CuIn2AsTe2 (I-4m2) by r²SCAN+rVV10 → effective mass of electrons 0.03 m_0
Cs₂LaPrSe₄ (P2/m) by r²SCAN+rVV10 → effective mass of electrons 0.56 m_0
Ba₃ScU₂O₉ (Cm) by r²SCAN+U → effective mass of electrons 5.20 m_0
Mg₂Si (Fm-3m) by r2SCAN → effective mass of electrons 0.29 m_0 [experiment: electron mass 0.46 m_e (density-of-states)]